Computed values

- AlMoTi2 in #225: linear response in r²SCAN electron-phonon coupling constant λ (r2SCAN) 0.41